[PBE+D3] tetragonal ordered Sn0.5Si0.25Ge0.25O2 [I-4, #82] (remark: doubtful: it includes the strain energy of another functional's geometry): alloy formation enthalpy from the I41/a parent compounds SnGeO4 and SnSiO4 = 4.707 meV per atom